Formula, Symmetry, Case, Functional, Remark, Result, experiment
La2Pd2Cd, P4/mbm, -, PBE, doubtful, density of states within about 0.2 eV of the Fermi level 0.694 states/eV per atom, -
HfZr4C2N3, Cm, -, PBE, -, density of states within about 0.2 eV of the Fermi level 0.252 states/eV per atom, -
RuSi2, Fm-3m, -, PBEsol, -, density of states within about 0.2 eV of the Fermi level 0.755 states/eV per atom; mean Fermi velocity 5.634 10⁵ m/s, -
Ca2RuNbO6, I4/m, same cell size and shape as Sr2RuNbO6, revPBE, -, density of states within about 0.2 eV of the Fermi level 0.398 states/eV per atom; spin polarisation near the Fermi level -95.40 %; largest spin moment on one atom 0.759 μB, -
RuCoAl2, I4/mmm, -1% axial strain in the [100] direction, PW91, -, "density of states within about 0.2 eV of the Fermi level 0.535 states/eV per atom; energy relative to the unstrained cell 1.173 meV/atom; uniaxial stress, positive in tension -3.002 GPa", -
TiNbN2, C2/m, -, WC, -, density of states within about 0.2 eV of the Fermi level 0.414 states/eV per atom, -
B2 CoAl, Pm-3m, -, PBEsol, -, density of states within about 0.2 eV of the Fermi level 0.406 states/eV per atom; shear modulus (Hill average) 118.9 GPa; Young's modulus (Hill average) 296.3 GPa; elastic constant C11 303.8 GPa; elastic constant C12 139.6 GPa; elastic constant C44 152.4 GPa, Young's modulus = 294 GPa (B2)
Fe2CoPt2Ir3, Pmm2, -, r2SCAN, -, density of states within about 0.2 eV of the Fermi level 0.742 states/eV per atom; spin polarisation near the Fermi level 11.85 %; largest spin moment on one atom 3.303 μB, -